When ZrNbO4 [P-1] is calculated with r²SCAN, the maximum local magnetic moment is 0.41 Bohr magnetons, the magnetic polarization J is 0.00 T and the magnetic energy difference ΔE = E_other − EFM (lowest-energy other order) is -6 meV per magnetic atom.
When CuAuCdO [Pbcm] is calculated with r²SCAN, the average volume per atom is 14 Å^3/atom.
When ScAlSiO5 [P21/c] is calculated with r²SCAN, the calculated band gap is 4.9 eV.
When RuWO₆ [C2/m] is calculated with r2SCAN+rVV10, the average volume per atom is 18 Å^3/atom.
When Bi₂Sb₂PoSe₂ [R-3m] is calculated with r2SCAN+D4, the formation energy per atom is -0.2 eV per atom.
When Ti₂MoMn₂AlC₄ [P-6m2] is calculated with r²SCAN, the average volume per atom is 11 Å^3/atom.
We ran r2SCAN+U+rVV10 on BiCoGaO₆ [P2₁] and found that its average volume per atom is 13 Å^3/atom.
We ran HSE on Li₃NbO₄ [I-43m] and found that its calculated band gap is 5.5 eV.
When Hf₂Se₅ [P2₁/m] is calculated with r2SCAN+rVV10, the calculated band gap is 1.0 eV.
We ran r2SCAN+U on NiCoScF₇ [P-1] and found that its density is 4.05 g/cm3 and its energy above the convex hull of competing phases is 20 meV atom⁻¹.
When BeWN₂ (10-10) [P6₃mc] is calculated with r²SCAN, the work function is 4.1 eV.
We ran r²SCAN on Ag₄RuO₅ [P-1] and found that its maximum local magnetic moment is 1.33 Bohr magnetons, its magnetic polarization J is 0.25 T, its modulus of the electron spin polarization P(EF) is 4 % and its magnetic energy difference ΔE = E_other − EFM (lowest-energy other order) is 13 meV per magnetic atom.
We ran r²SCAN on Mn₂Fe₃Ga [P-3m1] and found that its average volume per atom is 12 Å^3/atom.
We ran r2SCAN+rVV10 on Au₂RuSe₃ [Pca2₁] and found that its formation energy per atom is -0.1 eV per atom.
When AgHg₃Si₂OF₁₃ [R3m] is calculated with HSE, the calculated smallest valence-to-conduction band separation at the same k-point is 1.94 eV and the calculated Eg (with SOC) is 1.82 eV.
We ran r2SCAN+rVV10 on Cs₁₀CrO₅(N₃)₅F (1 0 -1) [P1] (spin-paired calculation) (remark: perhaps lowered by a distortion) and found that its surface energy is 0.3 J/m².
We ran r2SCAN+U on Cu₅FeO₄ [P-1] and found that its average volume per atom is 14 Å^3/atom.
We ran r2SCAN+rVV10 on Mg₂SiO₃(OH)₂ (0001) [P31m] (remark: may be polar) and found that its surface energy is 0.6 J/m².
When Zn₂InCrS₅ [Cm] is calculated with r2SCAN+rVV10, the average volume per atom is 20 Å^3/atom.
When Fe₂O₂(OH)₂·H₂O [P2₁] is calculated with r2SCAN+U+rVV10, the bulk elastic modulus is 108 GPa.
We ran r²SCAN on Sr₂Mn₂ZnAs₂O₂ (1 0 5) [I4/mmm] and found that its surface energy is 0.8 J/m².
When LaMoN₃ [C2/c] is calculated with GGA-PBEsol, the formation energy per atom is -1.0 eV per atom.
We ran r²SCAN on CoAl2 [C2/c] (no spin) and found that its density is 4.62 g/cm3, its E_coh per atom is 4.31 eV per atom and its density of states at the Fermi level is 0.506 per eV per atom.
When BaV₁₀O₁₇ [C2/c] is calculated with r2SCAN+U (remark: the magnetic order is undecided), the magnetization M is 0.4 μ_B/atom.